Computed values

Task: estimate the RPBE result for the Σ75 (7-51)[11-2] symmetric tilt grain boundary in CsCl-type RuAl (remark: not checked against measurements; may depend on the cell's size).
Answer: interfacial work of separation 3.00 J/m²

Q: What does ωB97X-D3(BJ) give for the transition state of the gas-phase ligand exchange Ru(Me-amd)2(CO)2 + SiH2Cl2 → Ru(Me-amd)Cl(CO)2 + SiH2ClN(C(CH3)(NCH3))(CH3) (singlet path; Me-amd: N,N'-dimethylacetamidinate)?
A: The Ru···N separation in the bond undergoing cleavage is 2.10 angstrom, the Mayer bond order (MBO) of the Ru–N bond being broken is 0.58, the Si···Cl separation in the bond undergoing cleavage is 2.32 angstrom, the Mayer bond order (MBO) of the Si–Cl bond being broken is 0.72, the d(Ru–Cl) of the forming bond is 3.12 angstrom and the Ru–Cl Mayer bond order (forming bond) is 0.21.

Q: What does rev-vdW-DF2 give for Ni(CO)4* on Ni(111) (remark: some starts fell apart, so it may be short-lived)?
A: The shortest adsorbate-surface Ni-Ni bond length is 2.46 angstrom, the shortest interfacial C–Ni bond, adsorbate C to surface Ni is 1.81 angstrom, the largest Ni-C bond length inside the adsorbate is 2.03 angstrom and the largest C-O bond length inside the adsorbate is 1.18 angstrom.

Q: What does transition-state theory on HSE06-D3(BJ)//r²SCAN+rVV10 give for the reaction O-H* + MoCl5 → O-MoCl4* + HCl at a full inhibitor layer of bis(dimethylamino)dimethylsilane (bound by SiMe2(NMe2)2 + H* → SiC4H12N* + C2H7N; 0.7 per nm²) on methyl-terminated amorphous SiO2 with residual OH (2.8 Si-CH3 and 1.4 OH per nm²), a model of SiOCH (in-plane cell area 1.45 nm², pressure of the gas 10 Pa) (remark: not checked against measurements; its electronic state is in doubt; one patch of a glass that a learned potential made; the adsorbed precursor is ionized, so this holds only at about one per cell; the slab may have a lower form; with estimated vibrations)?
A: The Arrhenius activation energy of the reaction from the adsorbed state at 400 °C is 2.46 eV and the base-10 logarithm of the unimolecular rate constant from the adsorbed state in s⁻¹ at 400 °C is -6.6.

Task: estimate the transition-state theory on rev-vdW-DF2//r²SCAN+rVV10 result for the reaction Mo(C6H6)* + H2 → MoH(C6H6·H)* on amorphous Si3N4 with 4.3 NH2 and 4.3 NH per nm², carrying the product of Mo(C6H6)2 → Mo(C6H6)* + C6H6 (in-plane cell area 1.16 nm², pressure of the gas 10 Pa) (remark: not checked against measurements; a lower path may exist; includes a rearrangement of the surface; its edge-sharing tetrahedra may be unusually reactive; its electronic state is in doubt; one patch of a glass that a learned potential made; the adsorbed molecule has a nearly broken bond; the precursor's own reaction is doubtful; the product can fall back, so it assumes a further step that takes 1 s; the slab has a lower form; with estimated vibrations).
Answer: log10 of the net rate per site in s⁻¹ at 150 °C, for this reaction in the absence of competing ones -17.6, log10 of the net rate per site in s⁻¹ at 250 °C, for this reaction in the absence of competing ones -16.2, log10 of the net rate per site in s⁻¹ at 350 °C, for this reaction in the absence of competing ones -15.2 and log10 of the net rate per site in s⁻¹ at 450 °C, for this reaction in the absence of competing ones -14.6

Q: What does r²SCAN+rVV10 give for an unsupported 5-cation-layer Hf0.5Zr0.5O2 (-111) slab cleaved from the monoclinic P21/c phase (44 Å² in-plane cell with alternate Hf and Zr layers, 2 O replaced by 2 × 2 F at each of the two surfaces) (remark: not checked against measurements)?
A: The mean bond length of oxygen with 3 cation neighbours on the face of higher vacuum level E_vac is 2.07 angstrom, the ⟨q_Bader⟩ of O bound to 3 cations at the higher-E_vac surface is -1.29 e, the mean bond length of oxygen with 4 cation neighbours on the face of higher vacuum level E_vac is 2.20 angstrom and the ⟨q_Bader⟩ of O bound to 4 cations at the higher-E_vac surface is -1.36 e.

Task: estimate the DD-PBE0 + transition-state theory with r²SCAN prefactors result for oxygen vacancy in amorphous In–Ga–Zn–O (In:Ga:Zn = 2:1:1) (S3 (171-atom structural model)) (remark: a learned potential made the glass; not checked against measurements).
Answer: activation energy Ea for diffusion of the defect with charge +2 between 100 and 400 °C 1.31 eV and common logarithm of the pre-exponential diffusion constant D₀ in cm² s⁻¹, charge state +2, 100 to 400 °C -0.2

Q: What does transition-state theory on rev-vdW-DF2//r²SCAN+rVV10 give for the reaction O-H* + MoO2Br2 → O-MoO2Br* + HBr on hydroxylated m-ZrO2(-111) with 4.5 bridging OH/nm² (in-plane cell area 1.33 nm², pressure of the gas 10 Pa) (remark: this method missed its lab check on sticking probabilities; with estimated vibrations)?
A: The log10 of the rate constant of the reverse reaction in s⁻¹ at 250 °C is 10.3 and the log10 of the reactive sticking probability at 250 °C is 0.0.